{"compound": "SnSi3C2Ge2", "space_group": "No. 25", "system": "substitutional phosphorus impurity at the germanium site (2-fold site), ε_biaxial = +3%, strain plane (001) in the ordered-cell basis, doping level 1/8", "method": "PBEsol", "ΔE_sub [eV]": -0.2}